Calculated properties

Si-Si bond cleavage in Si(OH)3-SiH2F (a cluster model of silicon) by HF2⁻ in aqueous solution (3 further explicit waters, etchant at 1 mol/L, associative path) was studied in ωB97M-V/SMD//B3LYP-D4 (remark: this method missed its lab check), where its electronic energy of the entrance-channel complex relative to the separated-reactant asymptote equals -58.8 kJ mol⁻¹, its electronic energy of the first transition state (Si-F bond formation) relative to the separated reactants equals -31.9 kJ mol⁻¹, its electronic energy of adduct IM1 with respect to the separated reactants equals -53.2 kJ mol⁻¹, its electronic energy of the second transition state (Si–Si bond breaking) with respect to the isolated reactants equals -17.3 kJ mol⁻¹, its electronic energy of the bond-cleaved second intermediate (new substituent at the center) measured from the reactants at infinite separation equals -44.3 kJ mol⁻¹ and its electronic energy ΔE of the third TS (transfer of H) measured from the isolated reactants equals -28.1 kJ mol⁻¹.